Computed values

At the PBEsol+SOC level, Np (P4/nmm) (remark: doubtful: it includes the strain energy of another functional's geometry) shows a ΔE (vs. Pnma phase) of 84.99 meV per atom.